Calculated properties

TaBr3 (space group Pm-3m) was studied in r2SCAN+rVV10, where its theoretical density equals 5.42 g/cm^3, its E_compound − E_competing phases equals 43 meV per atom and its cohesive energy equals 4.19 eV per atom.
Within r2SCAN+rVV10, tetragonal Y2O2Se (yttrium oxyselenide) (space group #139) is found to have a theoretical density of 5.51 g/cm^3, an E_compound − E_competing phases of 45 meV per atom and a cohesive energy of 6.84 eV per atom.
orthorhombic Ti6Re2Os3Hg5 (space group #47) was studied in r2SCAN+rVV10, where its theoretical density equals 13.06 g/cm^3, its E_compound − E_competing phases equals 28 meV per atom, its cohesive energy equals 5.11 eV per atom and its N(E_F) equals 0.36 per eV per atom.
Within r²SCAN, YBiAl2O6 (space group R3) is found to have a theoretical density of 7.06 g/cm^3, an E_compound − E_competing phases of 67 meV per atom and a cohesive energy of 5.98 eV per atom.
monoclinic CaLu4ZrN6 (space group #12) was studied in r²SCAN, where its theoretical density equals 9.49 g/cm^3, its E_compound − E_competing phases equals 15 meV per atom and its cohesive energy equals 6.41 eV per atom.
tetragonal Cu16Hg8Si7PoTe32 (space group #111) was studied in r²SCAN, where its theoretical density equals 6.47 g/cm^3, its E_compound − E_competing phases equals 20 meV per atom and its cohesive energy equals 2.84 eV per atom.
rhombohedral ZnTi4Se8I (space group #160) was studied in r2SCAN+rVV10, where its theoretical density equals 3.79 g/cm^3, its E_compound − E_competing phases equals 108 meV per atom, its cohesive energy equals 4.28 eV per atom and its N(E_F) equals 0.34 per eV per atom.
monoclinic Na2ScInS4 (space group #10) was studied in r2SCAN+rVV10, where its theoretical density equals 3.41 g/cm^3, its E_compound − E_competing phases equals 18 meV per atom and its cohesive energy equals 4.24 eV per atom.
tetragonal Co5ZnB2 (space group #140) was studied in r²SCAN, where its theoretical density equals 8.22 g/cm^3, its E_compound − E_competing phases equals 132 meV per atom, its cohesive energy equals 4.71 eV per atom and its N(E_F) equals 0.85 per eV per atom.
Within r2SCAN+rVV10, monoclinic SbTe2 (space group #12) is found to have a theoretical density of 6.09 g/cm^3, an E_compound − E_competing phases of 29 meV per atom and a cohesive energy of 2.66 eV per atom.
monoclinic TlZn8Co15S32 (space group #12) (no spin) was studied in r²SCAN, where its theoretical density equals 4.86 g/cm^3 and its cohesive energy equals 3.81 eV per atom.
Within r2SCAN+rVV10, monoclinic LiTl5Ag4S10 (space group #7) is found to have a theoretical density of 5.93 g/cm^3, an E_compound − E_competing phases of 21 meV per atom and a cohesive energy of 3.15 eV per atom.
Within r²SCAN, orthorhombic Ca2TaO4 (space group #61) is found to have a theoretical density of 5.79 g/cm^3, a cohesive energy of 6.43 eV per atom and a N(E_F) of 0.272 per eV per atom.
orthorhombic Ta3Ru12Ga10Ge (space group #38) was studied in r²SCAN, where its theoretical density equals 11.41 g/cm^3, its E_compound − E_competing phases equals 24 meV per atom and its N(E_F) equals 0.23 per eV per atom.
orthorhombic K7LaIrTa7O24 (space group #22) was studied in r²SCAN, where its theoretical density equals 7.36 g/cm^3, its E_compound − E_competing phases equals 3 meV per atom and its cohesive energy equals 6.37 eV per atom.
CoO2 (space group P-3c1) was studied in r2SCAN+U+rVV10, where its theoretical density equals 4.89 g/cm^3 and its E_compound − E_competing phases equals 210 meV per atom.